Formula; Symmetry; experiment; Theory; Result
Y2Zn2O5 (yttrium zinc oxide); P-3m1, trigonal; -; DFT (r2SCAN); "density 5.64 g/cm³; energy above competing phases 106 meV/atom; cohesive energy 5.59 eV/atom"
Sc4Se5 (scandium selenide); P21/c, monoclinic; -; r²SCAN+rVV10; "density 4.84 g/cm³; energy above competing phases 0 meV/atom; cohesive energy 5.34 eV/atom; states at Fermi level 0.41 per eV per atom"
BaNiAlSi2 (barium nickel aluminum silicide); R-3m, rhombohedral; -; DFT (r2SCAN); "density 4.50 g/cm³; energy above competing phases 92 meV/atom; cohesive energy 4.38 eV/atom; states at Fermi level 0.40 per eV per atom"
ZrPdB; Cmcm; -; DFT (r2SCAN); "density 8.45 g/cm³; energy above competing phases 19 meV/atom; cohesive energy 6.24 eV/atom; states at Fermi level 0.26 per eV per atom"
Mg5Zn2NiTe8 (magnesium zinc nickel telluride); Imm2, orthorhombic; -; DFT (r2SCAN); "density 4.39 g/cm³; energy above competing phases 67 meV/atom; cohesive energy 2.91 eV/atom"
Cu3Ga2P4; P-42m; -; r²SCAN+rVV10; "density 4.87 g/cm³; energy above competing phases 196 meV/atom; cohesive energy 3.73 eV/atom; states at Fermi level 0.34 per eV per atom"
Fe21Ga9O40 (iron gallium oxide); C2, monoclinic; -; r²SCAN+U; "density 5.44 g/cm³; energy above competing phases 11 meV/atom"
Ga2TiO4Se; I222, orthorhombic; -; r²SCAN+U+rVV10; "density 5.15 g/cm³; energy above competing phases 50 meV/atom"
KTi(CN2)2; R-3m, rhombohedral; -; DFT (r2SCAN); "density 2.67 g/cm³; energy above competing phases 160 meV/atom; cohesive energy 5.52 eV/atom"
MgTi2CN2; P-3m1; -; DFT (PBEsol); "density 4.54 g/cm³; energy above competing phases 55 meV/atom; states at Fermi level 0.12 per eV per atom"
orthorhombic palladium monosilicide; -; density 7.69 g/cm³; DFT (r2SCAN); "density 7.56 g/cm³; energy above competing phases 2 meV/atom; cohesive energy 4.89 eV/atom; states at Fermi level 0.25 per eV per atom"
HfGeF8; C2/c, monoclinic; -; r²SCAN+rVV10; "density 5.61 g/cm³; energy above competing phases 41 meV/atom; cohesive energy 5.09 eV/atom"
Mn2Au2O5 (manganese gold oxide); C2/m, monoclinic; -; r²SCAN+U; "density 9.13 g/cm³; energy above competing phases 75 meV/atom; states at Fermi level 0.05 per eV per atom"
HfZr8Os3B12 (hafnium zirconium osmium boride); Pmm2, orthorhombic; -; DFT (r2SCAN); "density 9.22 g/cm³; energy above competing phases 31 meV/atom; cohesive energy 7.21 eV/atom; states at Fermi level 0.13 per eV per atom"
MgZn2O3; Cmc21; -; DFT (r2SCAN); "density 4.76 g/cm³; cohesive energy 4.24 eV/atom"
Ga7Te10 (gallium telluride); R32, rhombohedral; -; r²SCAN+rVV10; "density 5.48 g/cm³; energy above competing phases -2 meV/atom; cohesive energy 3.11 eV/atom"